Calculated properties

With HSE06 + Boltzmann transport with a constant relaxation time, we obtain for LuPd₂Si₂ (space group I4/mmm) (r2SCAN lattice parameters and atomic positions) (remark: the same calculation in r2SCAN missed its lab check on Hall coefficients for a constant mean free path) an ordinary weak-field Hall coefficient at 295 K (negative if electron-like) (field along a) of 0.604 ×10⁻¹⁰ m³/C, an ordinary weak-field Hall coefficient at 295 K (negative if electron-like) (field along c) of -0.830 ×10⁻¹⁰ m³/C and an ordinary weak-field Hall coefficient at 295 K (negative if electron-like) (averaged over directions) of 0.126 ×10⁻¹⁰ m³/C.
With PBE0-D3(BJ) on r2SCAN+rVV10 geometries, we obtain for the reaction Si-H + NH3 → Si-NH2 + H2 of one molecule with one Si-H bond in hydrogenated amorphous silicon carbide (SiC:H) with 42% H (modelled as Si40C44H60) (at one 1.5 Å bond picked for a low product, with the attacked Si bonded to 1 H and 3 C, and the leaving H to 1 Si) (remark: the glass is a bond-switching model) a calculated gap of the cell at Γ (before the molecule comes) of 4.47 eV, a calculated gap of the cell at Γ (with the molecule beside it, before it reacts) of 4.46 eV, a calculated gap of the cell at Γ (at the transition state) of 4.31 eV and a calculated gap of the cell at Γ (in the product) of 4.43 eV.
Calculations on the gas-phase ion-pair formation e⁻ + LaCl2(NEtMe) → LaCl(NEtMe)⁺ + Cl⁻ + e⁻ with PBE0-D3(BJ)//ωB97X-D3(BJ) (remark: not checked against measurements) yield a thermochemical threshold energy at 0 K of 6.91 eV.
Calculations on the gas-phase dissociative ionization e⁻ + Ru(PhEt) → Ru + PhEt⁺ + 2 e⁻ (PhEt: ethylbenzene) with r2SCAN-D4//ωB97X-D3(BJ) (remark: not checked against measurements; an atom's spin-orbit lowering may be too small) yield a thermochemical threshold energy at 0 K of 10.37 eV.
Calculations on an O atom (bonded to 3 In and 1 Ga at 1.92 to 2.41 Å) in amorphous In-Ga oxide (In:Ga = 3:1) (defect-free, quenched sample 4) with HSE06 on r2SCAN geometries (remark: such values missed their lab check; a learned potential made the glass) yield a quadrupole coupling C_Q of ¹⁷O of -4.14 MHz.
Calculations on the reaction Co(tmeda)Cl2* + AlH3* → Co(tmeda)Cl* + AlH3Cl* on Al/Co-terminated CoAl(110) (tmeda: tetramethylethylenediamine) with harmonic transition-state theory on rev-vdW-DF2 (remark: this method missed its lab check on barriers; only an estimate, as no saddle converged; further bonds break past the saddle) yield a log10 of the forward rate constant in s⁻¹ (200 °C, per site at unit coverages) of 10.7, a log10 of the forward rate constant in s⁻¹ (300 °C, per site at unit coverages) of 10.9, a log10 of the forward rate constant in s⁻¹ (400 °C, per site at unit coverages) of 11.1 and a log10 of the backward rate constant in s⁻¹ (300 °C, per site at unit coverages) of 4.8.
With ωB97M-V/SMD//B3LYP-D4 with 12 explicit outer waters, we obtain for [TiOF₂(OH)₂]²⁻(aq) + HF(aq) ⇌ [TiOF₃(OH)]²⁻(aq) + H₂O (remark: not checked against measurements, and ωB97M-V/SMD's mean absolute error on binding constants is 1.8 log units) a log10 of the equilibrium constant at 25 °C of 7.2 and a standard Gibbs energy of reaction at 25 °C of -41.0 kJ/mol.
Calculations on CHC-covered Ru/Si-terminated RuSi(110) in the CsCl structure (periodic surface cell of 0.97 square nanometres) with rev-vdW-DF2 (remark: not checked against measurements; the surface itself rearranges) yield a mean formation energy per adsorbate (11.3 per nm², against CH4(g) and H2(g)) of 4.25 eV.
Calculations on the reaction SiHCl3(g) → SiHCl2* + Cl* (dissociative adsorption; SiHCl2 goes to the Ge atom and Cl to the Si atom) at the two atoms of one dimer (bare Si and bare Ge) on Si₀.₇₅Ge₀.₂₅(001)-(2×1) with H background coverage around the reaction site, fully strained to Si (−1.0%) (2.36 nm² simulation cell) with transition-state theory on HSE06-D3(BJ)//r2SCAN+rVV10 (remark: r2SCAN+rVV10 missed its lab check on barriers; one random arrangement of the alloy) yield a log10 of the rate of crossing the barrier in s⁻¹ (from the gas at 1 Torr, per free site, 400 °C) of 2.7, a log10 of the rate of crossing the barrier in s⁻¹ (from the gas at 1 Torr, per free site, 600 °C) of 2.4, a log10 of the rate of crossing the barrier in s⁻¹ (from the gas at 1 Torr, per free site, 800 °C) of 2.2, a log10 of the rate of crossing the barrier in s⁻¹ (from the gas at 1 Torr, per free site, 1000 °C) of 2.1, a log10 of the rate constant of crossing the barrier in s⁻¹ (from the adsorbed state, 400 °C) of 10.0 and a log10 of the rate constant of crossing the barrier in s⁻¹ (from the adsorbed state, 600 °C) of 10.3.
Calculations on scandium- and vanadium-doped TiO₂ anatase (1 Sc and 1 V in place of titanium in 16 formula units) (stress-free P1 structure, lowest-energy arrangement identified, parent anatase axes, a ≤ b) with r2SCAN+rVV10 (remark: not checked against measurements; the cell is polar, so this may be a frozen ferroelectric's response; includes local shifts around the defects) yield an ionic polarization from formal charges of 4.5 μC/cm².
Calculations on vacancy-compensated Y-doped HfO₂ (monoclinic, P21/c) with 6.25% Y on cation sites and 1.56% vacancies on O sites (in-plane lattice fixed to the polar phase's (001) plane at +1% biaxial strain, most stable orientation of this phase, one Hf₃₀Y₂O₆₃ special quasirandom structure) with DFT-PBEsol (remark: not checked against measurements) yield a shortest edge of the pseudocubic cell of 5.083 Å, a middle edge of the pseudocubic cell of 5.239 Å and a longest edge of the pseudocubic cell of 5.293 Å.
With HSE06 on r2SCAN geometries, we obtain for an O atom (bonded to 2 In and 1 Zn at 1.93 to 2.12 Å) in amorphous mixed oxide of indium, gallium and zinc in the atomic proportions 1:3:2 (sample 3, generated by quenching, no defect introduced) (remark: such values missed their lab check; a learned potential made the glass) a quadrupole coupling C_Q of ¹⁷O of 5.17 MHz.